DFT results

According to PET-OMAD-S (machine-learned potential), Al1 Ge1 H1 Sr1 (space group P3m1) has a G_VRH of 38.20 GPa, a Hill-averaged Young's modulus of 91.48 GPa, a C11 of 131.3 GPa, a C12 of 39.77 GPa, a C13 of 23.06 GPa and a C33 of 59.17 GPa.